compound & method & Ti–I interatomic distance for the bond that reacts in the first reactant [Å] & Mayer bond order of the reacting Ti-I bond in the first reactant & Hirshfeld charge of Ti in the first reactant [e] & separation between the H and N atoms of the second reactant's reacting bond [Å] & Mayer bond order in reactant 2 of the H–N bond involved in the reaction \\
\hline
gas-phase formation of Ti(NH$_{2}$)$_{4}$ and HI from Ti(NH$_{2}$)$_{3}$I and NH$_{3}$ by protonolysis & ωB97X-D3(BJ) & 2.59 & 0.99 & 0.49 & 1.01 & 1.00 \\